Relaxed structures from a DFT study of C on Si's site next to Zr on Si's site in SiO2 (P3221)

They can include metastable forms and reference structures, such as a clean host or a free molecule. Learned potentials proposed many of the starting structures, and made any amorphous part.

A periodic cell (CO96Si46Zr, charge +1, net moment 1 μB), relaxed in HSE06:
144
Lattice="-12.4556 4.3147 0 -2.4911 -12.9442 0 7.4733 4.3147 10.9336" pbc="T T T"
Si -3.67 -6.326 0.026
Si -1.218 -2.006 0.042
C -13.05 -7.122 0.238
O -4.77 -10.495 0.365
O -11.872 -6.653 0.42
O -2.193 -6.164 0.636
O -7.104 -6.126 0.609
O -4.749 -1.792 0.695
O -9.703 -1.73 0.698
O -7.225 2.445 0.703
O -12.249 2.607 0.748
O -12.172 -2.488 1.125
O -7.238 -2.512 1.111
O -4.725 1.735 1.08
O -9.754 1.828 1.092
O -13.881 -7.148 1.163
O -9.483 -6.889 1.231
O -4.659 -6.789 1.207
O -2.272 -2.494 1.157
Zr -3.421 -11.035 1.597
Si -6.132 -6.577 1.825
Si -1.145 -6.52 1.812
Si -3.725 -2.3 1.831
Si -8.655 -2.226 1.82
Si -6.134 2.007 1.813
Si -11.152 2.115 1.832
Si -10.937 -6.71 1.85
O -4.226 -3.701 2.448
O -6.612 -7.964 2.486
O -9.17 -3.586 2.516
O -1.74 0.467 2.538
O -11.454 -7.992 2.637
O -1.593 -7.837 2.616
O 0.839 -3.542 2.567
O -6.613 0.662 2.552
O -11.066 -5.378 2.725
O -3.379 -9.679 2.927
O -1.067 -5.3 2.857
O 1.479 -1.016 2.917
O -5.989 3.185 2.901
O -6.111 -5.433 2.965
O -3.654 -1.235 3.044
O -8.516 -1.089 2.954
Si -7.534 -8.667 3.609
Si -10.137 -4.327 3.566
Si -5.146 -4.318 3.621
Si -0.105 -4.281 3.644
Si -2.545 -8.545 3.706
Si -2.698 -0.118 3.703
Si -7.579 0.009 3.665
Si -10.033 4.338 3.697
O -8.468 -7.566 4.317
O -11.108 -3.286 4.312
O -6.043 -3.177 4.322
O -8.512 1.142 4.336
O 1.494 1.204 4.282
O -3.586 -7.508 4.36
O -1.031 -3.215 4.411
O -3.607 1.041 4.353
O -9.249 -5.103 4.664
O 0.829 -5.055 4.703
O -4.199 -4.978 4.746
O -4.122 3.577 4.734
O -1.641 -9.243 4.847
O -6.681 -0.674 4.818
O -1.742 -0.724 4.848
O -9.203 3.625 4.869
Si -8.681 -6.411 5.415
Si 1.271 -6.425 5.421
Si -3.719 -6.337 5.457
Si -6.161 -2.051 5.47
Si -1.177 -2.065 5.527
Si -8.673 2.239 5.506
Si -3.693 2.207 5.467
Si 1.325 2.294 5.474
O -2.28 -6.102 6.127
O -9.732 -1.91 6.092
O -7.295 -6.05 6.164
O -4.73 -1.786 6.17
O 0.253 -1.755 6.199
O -2.26 2.421 6.166
O -7.26 2.498 6.227
O 2.744 2.513 6.196
O 0.247 1.752 6.54
O -7.243 6.011 6.516
O -4.788 -6.76 6.592
O 0.21 -6.819 6.569
O 2.721 -2.588 6.606
O -7.216 -2.544 6.597
O -4.766 1.8 6.606
O -2.228 -2.541 6.655
Si -8.67 -2.285 7.24
Si -1.227 -6.567 7.253
Si -6.222 -6.511 7.276
Si 1.304 -2.277 7.307
Si -3.662 -2.213 7.298
Si -1.167 2.002 7.273
Si 3.821 1.984 7.271
Si -6.172 2.079 7.336
O -1.702 -7.926 7.969
O 3.332 -7.92 8.04
O -4.175 -3.574 8
O 0.773 -3.649 7.958
O -1.603 0.65 8.036
O 3.304 0.635 7.976
O -4.196 5.082 8.008
O -6.645 0.731 8.107
O -1.164 -5.384 8.347
O 3.876 -5.362 8.284
O -6.078 -5.338 8.402
O -3.543 -1.065 8.42
O 4.034 3.109 8.401
O -1.041 3.183 8.362
O -6.041 3.265 8.421
O 1.465 -1.162 8.461
Si 2.351 -8.645 9.099
Si -5.007 -4.37 9.084
Si -0.206 -4.307 9.053
Si -2.583 0.012 9.144
Si 2.378 -0.015 9.127
Si -7.74 0.059 9.073
Si -0.116 4.282 9.08
Si -5.111 4.37 9.131
O 1.267 -7.597 9.673
O -1.093 -3.165 9.764
O 3.813 -3.154 9.803
O -3.509 1.146 9.816
O 1.429 1.094 9.803
O -1.081 5.342 9.819
O -6.037 5.484 9.847
O -5.899 -3.266 10.009
O -4.081 -5.074 10.172
O 0.666 -5.047 10.179
O 0.834 3.608 10.192
O -4.165 3.668 10.232
O -1.711 -0.694 10.313
O 3.326 -0.639 10.278
O 5.763 3.707 10.307
O -7.05 -0.743 10.371
Si 1.198 -6.43 10.788
Si -1.095 -2.05 10.924
Si -3.65 2.308 10.928
Si 1.303 2.252 10.92
Si -1.165 6.5 10.926

A periodic cell (CO96Si46Zr), relaxed in HSE06:
144
Lattice="-12.4556 4.3147 0 -2.4911 -12.9442 0 7.4733 4.3147 10.9336" pbc="T T T"
Si -3.614 -6.483 0.049
Si -1.241 -2.029 0.049
Si -8.693 2.259 0.007
O -12.076 -6.213 0.325
O -4.792 -10.452 0.473
O -7.224 -6.122 0.671
O -9.742 -1.76 0.706
O -4.784 -1.738 0.732
O -7.28 2.527 0.729
O -2.258 -6.081 0.815
O -12.273 2.55 0.758
O -1.692 -11.143 0.896
O -4.783 1.785 1.041
O -4.749 -6.883 1.121
O -9.71 -6.806 1.125
O -12.22 -2.503 1.12
O -7.265 -2.531 1.086
O -9.771 1.795 1.11
O -2.312 -2.511 1.151
Zr -3.465 -11.055 1.716
Si -11.201 -6.536 1.68
Si -6.184 -6.622 1.8
Si -8.675 -2.253 1.812
Si -3.756 -2.312 1.835
Si -6.182 2.03 1.802
Si -11.169 2.094 1.845
Si -1.155 -6.554 1.888
O -4.261 -3.738 2.389
O -6.681 -8.002 2.462
O -11.678 -7.852 2.477
O -9.169 -3.616 2.511
O -1.713 0.304 2.542
O -6.641 0.651 2.497
O -1.633 -7.894 2.637
O 0.839 -3.574 2.584
O -11.153 -5.303 2.739
O -8.518 -1.116 2.946
O 1.445 -1.039 2.933
O -6.032 3.154 2.948
O -6.079 -5.509 2.966
O -0.989 -5.401 2.995
O -3.433 -9.73 3.107
O -3.692 -1.296 3.089
Si -7.567 -8.684 3.621
Si -5.137 -4.362 3.592
Si -10.156 -4.327 3.571
Si -7.566 -0.017 3.64
Si -10.05 4.365 3.631
Si -0.063 -4.299 3.702
Si -2.713 -0.171 3.706
Si -2.55 -8.576 3.779
O -6.043 -3.221 4.277
O -3.592 1.047 4.295
O -8.484 1.111 4.333
O 1.461 1.153 4.348
O -8.473 -7.588 4.365
O -3.556 -7.514 4.447
O -11 -3.211 4.377
O -1.033 -3.224 4.405
O -9.268 -5.134 4.65
O -4.161 -4.976 4.718
O -9.088 3.641 4.715
O -4.113 3.573 4.713
O 0.901 -4.989 4.796
O -6.639 -0.713 4.766
O -1.583 -9.244 4.89
O -1.821 -0.752 4.911
Si -8.672 -6.405 5.435
Si -6.149 -2.099 5.432
Si -3.676 2.199 5.426
Si 1.339 -6.371 5.504
Si -3.701 -6.305 5.5
Si -1.206 -2.093 5.535
Si -8.644 2.263 5.451
Si 1.342 2.279 5.51
O -2.24 2.43 6.113
O -2.262 -6.054 6.166
O -7.28 -6.025 6.164
O -4.725 -1.867 6.156
O 0.224 -1.741 6.175
O -7.254 2.454 6.242
O 2.774 2.472 6.209
O -9.714 -1.81 6.266
O -7.224 -2.603 6.525
O 2.698 -2.501 6.527
O 0.225 -6.807 6.588
O -4.781 -6.68 6.637
O -4.743 1.784 6.564
O 0.261 1.795 6.603
O -7.206 6.043 6.577
O -2.22 -2.613 6.669
Si -1.206 -6.543 7.277
Si -6.222 -6.433 7.319
Si -8.593 -2.308 7.321
Si -3.659 -2.269 7.304
Si 1.294 -2.247 7.265
Si -6.136 2.042 7.334
Si 3.843 1.987 7.309
Si -1.184 2.055 7.268
O 0.788 -3.617 7.944
O 3.344 -7.976 8.029
O -1.69 -7.905 7.984
O -4.119 -3.622 8.037
O 3.355 0.623 8.006
O -1.638 0.718 8.032
O -4.186 5.147 8.048
O -6.517 0.691 8.133
O -1.105 3.272 8.327
O -1.122 -5.375 8.381
O -6.12 -5.254 8.427
O -3.535 -1.053 8.355
O 1.434 -1.121 8.405
O 3.992 3.128 8.434
O -5.995 3.263 8.382
O -8.31 -1.199 8.459
Si 2.356 -8.641 9.116
Si -0.18 -4.268 9.059
Si 2.431 -0.083 9.123
Si -2.617 0.032 9.113
Si -0.139 4.319 9.078
Si -5.109 4.382 9.128
Si -5.099 -4.23 9.152
Si -7.358 -0.151 9.23
O 1.32 -7.545 9.69
O -1.093 -3.146 9.763
O -5.965 -3.007 9.779
O -3.556 1.15 9.799
O -1.051 5.415 9.831
O -6.076 5.459 9.849
O 1.541 1.014 9.892
O 4.145 -3.441 10.035
O 3.388 -0.884 10.137
O 0.796 3.544 10.139
O 0.723 -4.987 10.175
O -4.182 3.669 10.242
O -4.226 -5.001 10.262
O -6.358 -0.857 10.315
O -1.7 -0.651 10.251
O 5.746 3.685 10.32
Si 1.214 -6.378 10.808
C -5.903 -2.083 10.808
Si -1.193 -2.025 10.919
Si 1.301 2.23 10.921
Si -3.692 2.294 10.93

A periodic cell (CO96Si46Zr, charge +1, net moment 1 μB), relaxed in DD-r2SCAN (41.7% exact exchange):
144
Lattice="-12.2604 4.2471 0 -2.4521 -12.7414 0 7.3562 4.2471 10.7833" pbc="T T T"
Si -8.426 -6.235 -0.001
Si -3.597 -6.206 0.039
Si -10.928 -1.946 0.004
Si -1.182 -1.944 0.051
C -12.819 -6.989 0.223
O -4.667 -10.288 0.322
O -11.664 -6.506 0.425
O -6.955 -6.033 0.58
O -2.117 -6.048 0.611
O -9.496 -1.702 0.663
O -4.623 -1.745 0.66
O -7.062 2.409 0.665
O -12.008 2.584 0.714
O -13.631 -7.099 1.145
O -7.068 -2.47 1.142
O -4.602 1.717 1.112
O -9.552 1.788 1.118
O -9.304 -6.763 1.247
O -4.546 -6.682 1.232
O -2.19 -2.451 1.181
O -11.934 -2.437 1.151
Zr -3.351 -10.881 1.556
Si -10.754 -6.619 1.849
Si -6.025 -6.492 1.809
Si -1.113 -6.44 1.799
Si -3.649 -2.273 1.815
Si -8.497 -2.212 1.806
Si -6.024 1.959 1.801
Si -10.961 2.057 1.814
O -6.524 -7.871 2.439
O -4.177 -3.667 2.388
O -1.595 -7.776 2.524
O -9.035 -3.57 2.456
O 0.793 -3.54 2.48
O -1.736 0.415 2.455
O -6.529 0.616 2.497
O -11.28 -7.916 2.58
O -10.909 -5.33 2.757
O -3.352 -9.586 2.94
O -1.074 -5.278 2.891
O 1.446 -1.057 2.937
O -5.923 3.107 2.909
O -6.036 -5.373 2.956
O -3.616 -1.244 3.045
O -8.403 -1.109 2.961
Si -9.995 -4.245 3.538
Si -7.446 -8.521 3.576
Si -5.085 -4.245 3.575
Si -0.129 -4.209 3.602
Si -2.675 -0.101 3.647
Si -7.482 0.009 3.63
Si -2.526 -8.425 3.654
Si -9.881 4.259 3.663
O -8.373 -7.394 4.227
O -10.947 -3.168 4.228
O -5.966 -3.09 4.241
O 1.465 1.208 4.203
O -3.541 -7.361 4.27
O -1.038 -3.102 4.302
O -3.568 1.078 4.254
O -8.402 1.156 4.261
O -9.12 -4.962 4.669
O -4.143 -4.863 4.71
O 0.802 -4.907 4.699
O -4.096 3.57 4.731
O -1.614 -9.065 4.807
O -6.591 -0.625 4.8
O -1.725 -0.648 4.813
O -9.055 3.603 4.857
Si -8.525 -6.276 5.356
Si 1.275 -6.279 5.362
Si -3.634 -6.216 5.381
Si -6.046 -1.997 5.407
Si -1.137 -1.988 5.442
Si -3.62 2.198 5.4
Si 1.332 2.278 5.402
Si -8.516 2.217 5.454
O -7.114 -5.952 6.042
O -2.18 -6.005 5.997
O -9.523 -1.856 5.986
O -2.173 2.396 6.044
O -4.607 -1.749 6.063
O 0.305 -1.714 6.071
O -7.092 2.432 6.134
O 2.762 2.475 6.079
O 0.267 -6.699 6.531
O -4.648 -6.647 6.546
O 0.298 1.731 6.492
O -7.064 5.931 6.492
O 2.724 -2.552 6.571
O -7.053 -2.508 6.552
O -2.134 -2.481 6.593
O -4.63 1.754 6.565
Si -1.188 -6.48 7.156
Si -6.094 -6.423 7.181
Si -8.515 -2.268 7.152
Si 1.291 -2.254 7.213
Si -3.577 -2.194 7.202
Si 3.782 1.936 7.188
Si -1.131 1.955 7.174
Si -6.043 2.01 7.263
O -1.686 -7.842 7.822
O -4.097 -3.567 7.844
O 0.72 -3.614 7.821
O 3.239 0.585 7.839
O 3.249 -7.841 7.892
O -1.599 0.604 7.89
O -4.137 4.973 7.871
O -6.529 0.669 8.012
O 3.811 -5.327 8.232
O -5.994 -5.278 8.322
O -1.185 -5.332 8.271
O 3.935 3.024 8.347
O -1.044 3.098 8.289
O 1.409 -1.167 8.381
O -3.502 -1.088 8.353
O -5.951 3.178 8.353
Si -0.246 -4.23 8.935
Si 2.285 -8.505 8.986
Si -4.936 -4.289 8.959
Si 4.636 -4.207 8.983
Si -2.561 0.018 9.026
Si 2.319 -0.012 9.006
Si -0.133 4.222 8.957
Si -5.041 4.311 9.014
O 1.225 -7.437 9.526
O -1.117 -3.071 9.609
O 1.395 1.122 9.643
O -1.081 5.314 9.641
O 3.75 -3.087 9.671
O -3.472 1.17 9.655
O -5.955 5.443 9.686
O -5.781 -3.128 9.826
O -4.041 -4.942 10.089
O 0.617 -4.923 10.08
O 0.799 3.601 10.098
O -4.102 3.662 10.137
O -1.688 -0.631 10.21
O 3.256 -0.6 10.167
O 5.661 3.698 10.203
O -6.936 -0.718 10.309
Si 1.185 -6.293 10.65
Si 1.303 2.248 10.779
Si -1.13 6.423 10.781

A periodic cell (CO96Si46Zr), relaxed in DD-r2SCAN (41.7% exact exchange):
144
Lattice="-12.2604 4.2471 0 -2.4521 -12.7414 0 7.3562 4.2471 10.7833" pbc="T T T"
Si -10.973 -1.965 -0.001
Si -8.539 2.259 0.003
Si -3.548 -6.338 0.054
Si -1.213 -1.97 0.059
O -11.883 -6.072 0.333
O -4.67 -10.255 0.406
O -7.075 -6.029 0.627
O -9.536 -1.731 0.657
O -4.661 -1.703 0.686
O -12.042 2.526 0.725
O -7.11 2.487 0.675
O -2.171 -5.968 0.771
O -1.615 -11.11 0.871
O -9.536 -6.677 1.135
O -11.976 -2.458 1.147
O -7.099 -2.491 1.115
O -9.568 1.781 1.128
O -4.648 1.773 1.077
O -4.632 -6.766 1.15
O -2.236 -2.472 1.179
Zr -3.393 -10.921 1.661
Si -11.025 -6.442 1.67
Si -6.081 -6.535 1.776
Si -3.689 -2.29 1.815
Si -8.523 -2.236 1.79
Si -10.977 2.047 1.824
Si -6.067 1.985 1.782
Si -1.121 -6.465 1.867
O -4.221 -3.707 2.328
O -6.598 -7.911 2.4
O -11.495 -7.77 2.423
O -9.046 -3.593 2.446
O -6.553 0.609 2.435
O 0.81 -3.56 2.505
O -1.737 0.267 2.467
O -1.633 -7.806 2.56
O -11.008 -5.25 2.755
O -8.408 -1.129 2.942
O 1.412 -1.062 2.943
O -5.97 3.078 2.946
O -6.02 -5.448 2.954
O -0.995 -5.353 3.004
O -3.388 -9.629 3.077
O -3.67 -1.305 3.081
Si -5.089 -4.29 3.541
Si -10.024 -4.244 3.533
Si -7.48 -8.538 3.577
Si -7.469 -0.014 3.594
Si -9.9 4.295 3.595
Si -2.539 -8.449 3.715
Si -0.086 -4.22 3.651
Si -2.71 -0.158 3.654
O -5.979 -3.135 4.189
O -8.376 1.129 4.247
O -3.571 1.073 4.209
O -8.373 -7.414 4.266
O -3.536 -7.372 4.342
O -10.858 -3.099 4.279
O -1.037 -3.111 4.293
O 1.426 1.171 4.263
O -9.148 -4.991 4.646
O -4.123 -4.864 4.679
O -6.553 -0.663 4.739
O -8.951 3.62 4.703
O -4.084 3.564 4.696
O -1.581 -9.061 4.848
O 0.861 -4.849 4.778
O -1.81 -0.681 4.864
Si -8.526 -6.27 5.368
Si -3.635 -6.193 5.415
Si 1.327 -6.233 5.434
Si -6.039 -2.045 5.361
Si -1.168 -2.014 5.445
Si -8.491 2.24 5.394
Si -3.605 2.194 5.357
Si 1.336 2.27 5.436
O -2.182 -5.968 6.03
O -4.603 -1.832 6.035
O 0.273 -1.691 6.044
O -2.153 2.41 5.984
O -7.119 -5.92 6.05
O -9.515 -1.772 6.144
O -7.088 2.386 6.143
O 2.778 2.452 6.089
O 0.266 -6.692 6.541
O -7.062 -2.565 6.479
O 2.698 -2.469 6.488
O -4.604 1.757 6.53
O -7.045 5.955 6.532
O -4.662 -6.579 6.581
O -2.129 -2.55 6.599
O 0.304 1.773 6.552
Si -1.182 -6.461 7.173
Si -6.109 -6.347 7.223
Si -8.446 -2.289 7.224
Si -3.58 -2.255 7.197
Si 1.276 -2.227 7.166
Si 3.793 1.942 7.212
Si -1.154 2.007 7.165
Si -6.012 1.974 7.258
O -1.69 -7.822 7.834
O 0.723 -3.588 7.792
O 3.264 -7.882 7.892
O -4.052 -3.624 7.862
O 3.27 0.578 7.852
O -1.648 0.667 7.869
O -4.143 5.034 7.906
O -6.39 0.617 8.025
O -1.152 -5.326 8.297
O -3.504 -1.086 8.286
O 1.381 -1.142 8.333
O -5.924 3.172 8.32
O -1.115 3.178 8.258
O -6.037 -5.2 8.35
O -8.207 -1.206 8.377
O 3.901 3.044 8.365
Si -0.226 -4.196 8.93
Si 2.288 -8.501 9
Si -5.018 -4.154 9.013
Si 2.356 -0.068 8.996
Si -2.604 0.034 8.984
Si -5.052 4.318 9.011
Si -0.17 4.261 8.955
Si -7.27 -0.153 9.127
O 1.269 -7.391 9.538
O -1.122 -3.057 9.598
O -5.82 -2.869 9.567
O -3.528 1.17 9.632
O -1.071 5.388 9.648
O 1.477 1.063 9.699
O -6.003 5.416 9.691
O 4.054 -3.321 9.846
O 0.674 -4.866 10.062
O 3.301 -0.798 10.054
O -1.684 -0.588 10.138
O 0.751 3.554 10.057
O -4.129 3.657 10.143
O -4.166 -4.861 10.162
O 5.635 3.673 10.217
O -6.366 -0.838 10.294
Si 1.207 -6.242 10.66
C -5.806 -2.053 10.668
Si -1.171 -1.963 10.767
Si 1.29 2.232 10.773

A periodic cell (CO96Si46Zr, charge +1, net moment 1 μB), relaxed in r2SCAN:
144
Lattice="-12.2978 4.2601 0 -2.4596 -12.7802 0 7.3787 4.2601 10.8319" pbc="T T T"
Si -8.449 -6.242 0
Si -10.953 -1.945 0.004
Si -1.174 -1.942 0.042
Si -3.594 -6.224 0.055
C -12.843 -6.995 0.214
O -4.682 -10.28 0.303
O -11.672 -6.508 0.414
O -6.952 -6.051 0.562
O -2.095 -6.039 0.604
O -9.494 -1.704 0.642
O -4.605 -1.736 0.638
O -7.059 2.431 0.646
O -12.014 2.6 0.689
O -4.598 1.706 1.142
O -9.551 1.774 1.143
O -13.651 -7.135 1.155
O -11.942 -2.456 1.179
O -7.058 -2.484 1.175
O -2.165 -2.473 1.199
O -9.307 -6.786 1.275
O -4.535 -6.708 1.27
Zr -3.348 -10.885 1.535
Si -6.04 -6.519 1.822
Si -1.107 -6.476 1.811
Si -3.645 -2.281 1.819
Si -8.515 -2.231 1.815
Si -10.986 2.048 1.818
Si -6.043 1.956 1.814
Si -10.778 -6.65 1.87
O -6.547 -7.917 2.444
O -4.188 -3.692 2.381
O -9.062 -3.612 2.448
O -1.731 0.421 2.426
O -1.609 -7.838 2.506
O 0.787 -3.586 2.457
O -6.564 0.591 2.49
O -11.304 -7.977 2.579
O -10.965 -5.362 2.802
O -1.096 -5.327 2.941
O -5.966 3.101 2.949
O -3.409 -9.624 2.974
O -6.077 -5.393 2.984
O -8.459 -1.133 2.998
O 1.437 -1.089 2.976
O -3.629 -1.245 3.063
Si -7.487 -8.544 3.601
Si -10.035 -4.253 3.561
Si -5.11 -4.248 3.588
Si -0.142 -4.221 3.616
Si -2.675 -0.079 3.644
Si -7.526 0.007 3.649
Si -2.554 -8.451 3.667
Si -9.914 4.261 3.686
O -8.434 -7.396 4.227
O -11.005 -3.15 4.223
O -6.008 -3.075 4.235
O -3.588 1.112 4.239
O 1.457 1.218 4.203
O -3.574 -7.359 4.266
O -1.068 -3.086 4.282
O -8.462 1.172 4.261
O -9.153 -4.94 4.726
O 0.803 -4.88 4.748
O -1.631 -9.076 4.841
O -4.16 -4.842 4.752
O -6.626 -0.599 4.849
O -1.714 -0.605 4.833
O -4.127 3.612 4.79
O -9.079 3.633 4.91
Si -8.549 -6.282 5.387
Si 1.283 -6.279 5.385
Si -3.636 -6.216 5.403
Si -6.064 -1.992 5.432
Si -1.133 -1.974 5.448
Si -3.625 2.215 5.425
Si 1.342 2.29 5.423
Si -8.538 2.222 5.488
O -7.107 -5.963 6.046
O -2.155 -6.009 5.994
O -9.524 -1.848 5.982
O -2.153 2.42 6.048
O -4.602 -1.736 6.07
O 0.334 -1.714 6.064
O 2.796 2.498 6.082
O -7.087 2.417 6.153
O 0.326 1.723 6.542
O -4.629 -6.669 6.599
O 0.296 -6.721 6.585
O 2.753 -2.578 6.632
O -7.05 -2.535 6.602
O -2.118 -2.482 6.624
O -4.612 1.727 6.615
O -7.06 5.946 6.554
Si -6.103 -6.45 7.213
Si -1.188 -6.508 7.184
Si -8.539 -2.291 7.177
Si 1.291 -2.275 7.242
Si -3.581 -2.207 7.228
Si 3.793 1.935 7.222
Si -1.128 1.951 7.205
Si -6.046 1.983 7.307
O -1.694 -7.896 7.827
O 0.703 -3.653 7.837
O -4.104 -3.609 7.843
O 3.236 0.559 7.848
O 3.241 -7.899 7.895
O -1.609 0.576 7.9
O -4.143 4.959 7.884
O -6.529 0.623 8.059
O -1.227 -5.365 8.328
O 3.799 -5.364 8.281
O -6.037 -5.302 8.376
O 1.377 -1.187 8.433
O -3.532 -1.114 8.414
O 3.907 3.015 8.414
O -1.068 3.088 8.35
O -5.978 3.161 8.41
Si 2.273 -8.532 9.026
Si -4.957 -4.296 8.991
Si -0.277 -4.241 8.976
Si 2.311 -0.02 9.04
Si -0.142 4.233 8.994
Si -7.634 -0.002 9.051
Si -2.578 0.016 9.065
Si -5.06 4.32 9.052
O 1.206 -7.442 9.554
O -1.158 -3.058 9.632
O 3.758 -3.125 9.738
O 1.383 1.132 9.676
O -3.505 1.188 9.675
O -1.101 5.349 9.657
O -5.991 5.473 9.7
O -5.801 -3.094 9.841
O -4.061 -4.931 10.153
O 0.586 -4.911 10.155
O 3.267 -0.605 10.209
O 0.802 3.636 10.16
O -4.112 3.699 10.205
O -1.693 -0.601 10.279
O 5.677 3.732 10.257
O 5.298 -4.957 10.43
Si 1.176 -6.299 10.702
Si 1.317 2.264 10.829
Si -1.127 6.452 10.826
